In experiments on unstrained SrCoO3 (perovskite, Pm-3m), the density is 5.605 g/cm³ (from unit-cell volume). With DFT (PBEsol), we obtain for cubic perovskite SrCoO$_{3}$ (Pm-3m) (biaxial ε$_{∥}$ = -1%, (001) plane) a density of 6.031 g/cm3, an average nearest-neighbor distance ⟨d$_{NN}$⟩ of 2.035 Å, a shortest Sr–X distance (X in the first shell) of 2.647 Å, a longest center-to-vertex distance in the Sr coordination polyhedron of 2.675 Å and an out-of-plane strain normal to (001) of 1.112 %.
With DFT (PBE), we obtain for CuAl$_{2}$B$_{6}$ (R-3m) a density of 3.932 g/cm3, an average nearest-neighbor distance ⟨d$_{NN}$⟩ of 1.952 Å, a lattice parameter along the a axis of 5.223 Å, a c-axis lattice parameter of 9.781 Å and an average of the 12 shortest interatomic distances from the Cu site of 2.385 Å.